r2SCAN predicts that Be interstitial in a-Mo₂C (initially placed in the largest voids and relaxed, averaged over sites) (remark: a learned potential made the glass) has a Be magnetic moment at the energy minimum of 0 μB and a distance from Be to its nearest neighbor at rest of 1.81 Å.